First-principles data

AsP (space group R-3m), Te substituting for P, 1 in 26 by rMS-RPBEl => average DOS within approximately ±0.4 eV of the Fermi level 0.204 states/eV per atom
Ni₂Cu₇ (space group P-62m, no. 189), point defect V_Cu× (11-fold site), calculated in a cell of 27 atoms by MS-PBEl => average DOS within approximately ±0.4 eV of the Fermi level 0.690 states/eV per atom
Nb6FeRh (space group Pm-3), neutral Fe vacancy, 32-atom cell by OFR2 => average DOS within approximately ±0.4 eV of the Fermi level 0.948 states/eV per atom
Sc₃Ta₂NbC₆ (space group C2/m, no. 12) by HSEsol+SOC => average DOS within approximately ±0.4 eV of the Fermi level 0.108 states/eV per atom
Hf₂Ge (space group I4/mcm, no. 140), point defect Cr_Ge, 1 of 8 replaced by PBEsol => average DOS within approximately ±0.4 eV of the Fermi level 0.744 states/eV per atom, electron spin polarization in an energy window around E_F -0.31 %, total spin magnetic moment of the cell 0.593 μ_B, largest local magnetic moment (spin contribution) 0.387 μ_B
RuIr₃ (space group P4/mmm, no. 123) by OFR2 => average DOS within approximately ±0.4 eV of the Fermi level 0.925 states/eV per atom
Cr₆AlP (space group Pm-3, no. 200), point defect V_P×, calculated in a cell of 32 atoms by BEEF-vdW => average DOS within approximately ±0.4 eV of the Fermi level 0.735 states/eV per atom
ordered Ta₀.₇₅Nb₀.₂₅W (space group I4mm, no. 107) by WC => average DOS within approximately ±0.4 eV of the Fermi level 0.701 states/eV per atom
Ta₃Mo₂ (space group R-3m, no. 166), point defect Zr_Ta (next to 7 Mo and 7 Ta), 1 of 21 replaced by HSE12 => average DOS within approximately ±0.4 eV of the Fermi level 0.606 states/eV per atom
Mg₅Ag₆Al (space group C2/m, no. 12), point defect Al_Ag× (next to 6 Ag, 1 Al and 7 Mg), calculated in a cell of 24 atoms by r2SCAN => average DOS within approximately ±0.4 eV of the Fermi level 0.260 states/eV per atom
LaTe₂S, sheet by r2SCAN+SOC => average DOS within approximately ±0.4 eV of the Fermi level 0.173 states/eV per atom
Sr₂CaCu₂ (space group P4/mbm, no. 127), point defect Sr_Ca×, calculated in a cell of 30 atoms by SG4 => average DOS within approximately ±0.4 eV of the Fermi level 0.650 states/eV per atom